formula  symmetry  case  method  result
C1 Y2  -  thin (11-20)-oriented layer, thickness ~7 Å, Sc replacing the outermost Y atoms  GGA-PBEsol  mean nearest-neighbour distance 2.193 Å; vertical height h between the lowest and highest atoms 4.906 Å; distance from a substituent to the closest unsubstituted atom of the slab 2.145 Å
Ti2Ag5  I4/mmm  (110) surface, 4.1 Å film  r²SCAN  mean nearest-neighbour distance 2.782 Å; geometric slab thickness excluding atomic radii 2.018 Å; minimum interatomic distance 2.677 Å
Ba1 Cu1 Se3 Sn1(001) slab  P21/m, No. 11  8.6 Å thick layer  r²SCAN  mean nearest-neighbour distance 2.677 Å; geometric slab thickness excluding atomic radii 6.238 Å; minimum interatomic distance 2.397 Å
Hf2 In1 Pt2 Sb1(110) slab  I-42d, No. 122  8.9 Å thick layer  r²SCAN  mean nearest-neighbour distance 2.683 Å; geometric slab thickness excluding atomic radii 7.151 Å; minimum interatomic distance 2.617 Å
Pd5 V2(001) slab  C2/c, No. 15  3.5 Å thick layer  GGA-PBEsol  mean nearest-neighbour distance 2.449 Å; geometric slab thickness excluding atomic radii 2.814 Å; minimum interatomic distance 2.355 Å
Cs1 Li1 O4 Se1(110) slab  F-43m, No. 216  5.8 Å thick layer  HSE  mean nearest-neighbour distance 1.865 Å; geometric slab thickness excluding atomic radii 4.058 Å; minimum interatomic distance 1.631 Å
Ga2 In2 Se3 Te1  Pm, No. 6  freestanding sheet, 1L  r2SCAN+D3(BJ)  mean nearest-neighbour distance 2.575 Å; vertical height h between the lowest and highest atoms 5.229 Å; a 3.967 Å; b 6.849 Å
Hf3 Si2(101) slab  P4/mbm, No. 127  9.6 Å thick layer  r²SCAN  mean nearest-neighbour distance 2.602 Å; geometric slab thickness excluding atomic radii 8.799 Å; minimum interatomic distance 2.415 Å
Mo3 Nb2 Ta1(101) slab  P4/mmm, No. 123  12.1 Å thick layer  r²SCAN  mean nearest-neighbour distance 2.697 Å; geometric slab thickness excluding atomic radii 10.84 Å; minimum interatomic distance 2.593 Å
LaRhBN  P4/nmm  (001) surface, 14.9 Å film  r²SCAN  mean nearest-neighbour distance 1.936 Å; geometric slab thickness excluding atomic radii 12.55 Å; minimum interatomic distance 1.440 Å
As2 Ca1(001) slab  Pnma, No. 62  20.7 Å thick layer  r²SCAN  mean nearest-neighbour distance 2.683 Å; geometric slab thickness excluding atomic radii 19.21 Å; minimum interatomic distance 2.473 Å
Al2 As5 B1 In2(11-20) slab  R3m, No. 160  6.0 Å thick layer  r²SCAN  mean nearest-neighbour distance 2.358 Å; geometric slab thickness excluding atomic radii 4.986 Å; minimum interatomic distance 1.733 Å